First-principles data

Crystal, Symmetry, Case, Method, Remark, Computed largest energy gap near the Fermi level [eV]
monoclinic Nb2GeO6, Cc, "Nb-site Bi (Bi(Nb)) (site 1 of 2), 12.5% Bi doping", SOGGA, doubtful, 0.683